V2CoAl (I4/mmm) | r²SCAN | optical absorption per unit volume of a small spherical particle in water between 400 and 700 nm 9.3 μm²/μm³ | optical absorption per unit volume of a small spherical particle in water between 700 and 1350 nm 3.8 μm²/μm³
BaAuZn2Sn (I4mm) | r²SCAN | optical absorption per unit volume of a small spherical particle in water between 400 and 700 nm 16 μm²/μm³ | optical absorption per unit volume of a small spherical particle in water between 700 and 1350 nm 5.4 μm²/μm³
Ag8Zn4Bi (I4/mmm) | r²SCAN | optical absorption per unit volume of a small spherical particle in water between 400 and 700 nm 12 μm²/μm³ | optical absorption per unit volume of a small spherical particle in water between 700 and 1350 nm 4.5 μm²/μm³
Ti4HgCdN2 (P-6m2) | r²SCAN | optical absorption per unit volume of a small spherical particle in water between 400 and 700 nm 15 μm²/μm³ | optical absorption per unit volume of a small spherical particle in water between 700 and 1350 nm 4.9 μm²/μm³
RhAg7 (Fm-3m) | r²SCAN | optical absorption per unit volume of a small spherical particle in water between 400 and 700 nm 21 μm²/μm³ | optical absorption per unit volume of a small spherical particle in water between 700 and 1350 nm 3.6 μm²/μm³
Y4Ge3 (I-43d) | r²SCAN | optical absorption per unit volume of a small spherical particle in water between 400 and 700 nm 16 μm²/μm³ | optical absorption per unit volume of a small spherical particle in water between 700 and 1350 nm 4.7 μm²/μm³
ScAg7 (Fm-3m) | r²SCAN | optical absorption per unit volume of a small spherical particle in water between 400 and 700 nm 16 μm²/μm³ | optical absorption per unit volume of a small spherical particle in water between 700 and 1350 nm 3.3 μm²/μm³
Ca2Pt4AlSn3 (P-4m2) | r²SCAN | optical absorption per unit volume of a small spherical particle in water between 400 and 700 nm 30 μm²/μm³ | optical absorption per unit volume of a small spherical particle in water between 700 and 1350 nm 5.2 μm²/μm³
Y6MgZn5 (Immm) | r²SCAN | optical absorption per unit volume of a small spherical particle in water between 400 and 700 nm 16 μm²/μm³ | optical absorption per unit volume of a small spherical particle in water between 700 and 1350 nm 6.5 μm²/μm³
Ag2ZnGa3 (C2/m) | r²SCAN | optical absorption per unit volume of a small spherical particle in water between 400 and 700 nm 6.8 μm²/μm³ | optical absorption per unit volume of a small spherical particle in water between 700 and 1350 nm 2.0 μm²/μm³
Zr2GeSiTe2 (P-4m2) | r2SCAN+rVV10 | optical absorption per unit volume of a small spherical particle in water between 400 and 700 nm 9.8 μm²/μm³ | optical absorption per unit volume of a small spherical particle in water between 700 and 1350 nm 7.9 μm²/μm³
Nb6RuIr5 (C2/m) | r²SCAN | optical absorption per unit volume of a small spherical particle in water between 400 and 700 nm 7.8 μm²/μm³ | optical absorption per unit volume of a small spherical particle in water between 700 and 1350 nm 6.5 μm²/μm³
TaAl4 (I4/m) | r²SCAN | optical absorption per unit volume of a small spherical particle in water between 400 and 700 nm 8.0 μm²/μm³ | optical absorption per unit volume of a small spherical particle in water between 700 and 1350 nm 3.8 μm²/μm³
SrMgRhZn (R3m) | r²SCAN | optical absorption per unit volume of a small spherical particle in water between 400 and 700 nm 22 μm²/μm³ | optical absorption per unit volume of a small spherical particle in water between 700 and 1350 nm 7.3 μm²/μm³
FeB4 (iron tetraboride) (P6_3/mmc) | r²SCAN | optical absorption per unit volume of a small spherical particle in water between 400 and 700 nm 16 μm²/μm³ | optical absorption per unit volume of a small spherical particle in water between 700 and 1350 nm 6.1 μm²/μm³
MoB3 (molybdenum triboride) (R-3m) | r²SCAN | optical absorption per unit volume of a small spherical particle in water between 400 and 700 nm 7.5 μm²/μm³ | optical absorption per unit volume of a small spherical particle in water between 700 and 1350 nm 4.5 μm²/μm³